Calculated properties

We ran r2SCAN+rVV10 on an O atom (in AlClHO; bonded to H and Al; accepting an H bond from O) of the adsorbed product of the step O-AlCl2* + H2O → O-AlCl(OH)* + HCl (earlier: AlCl3 monomer binds at O-H and loses Cl as HCl) on hydroxylated α-Al2O3 (0001) facet with bridge-bonded OH at a surface concentration of 15.3/nm² (surface coverage 0.73 nm⁻²) (remark: the product may have lower forms) and found that its bond length O-H is 0.96 Å, its bond length O-Al is 1.78 Å, its hydrogen-bond length from H to its acceptor (accepted from O) is 2.03 Å and its height above the adsorbate-free surface's top heavy atom is 2.2 Å.
When an O atom (bonded to H and C; donating an H bond to O) of intact adsorbed acetylacetone (enol) on pristine p(2×2)-reconstructed Ge(100) with buckled dimers (surface coverage 0.78 nm⁻²) is calculated with r2SCAN+rVV10, the bond length O-H is 0.97 Å, the bond length O-C is 1.43 Å, the hydrogen-bond length from H to its acceptor (donated to O) is 2.09 Å and the height above the adsorbate-free surface's top heavy atom is 1.7 Å.
When a surface O atom (bonded to H and 3 Mg, and to Hf of the adsorbate; 0.2 Å above the adsorbate-free surface's top heavy atom; one of 2 alike) beside the adsorbed product of the step O-H* + HfCl4 → O-HfCl3* + HCl on hydroxyl-covered MgO(111) bearing 13.1 bridge-bonded OH per nm² (surface coverage 1.09 nm⁻²) is calculated with r2SCAN+rVV10 (remark: the product may have lower forms), the bond length O-H is 0.97 Å, the shortest bond length O-Mg is 2.12 Å, the longest bond length O-Mg is 2.26 Å and the bond length O-Hf (to the adsorbate) is 2.25 Å.
We ran HSE06 at r2SCAN's lattice on the H–O complex (H_i–O_i) in zinc-blende SiGe (F-43m) (an ordered alloy, charge +1, C1 symmetry) (remark: further local modes may be missing) and found that its bond length O-H (at the defect, 64-site cell, one k-point) is 0.976 Å.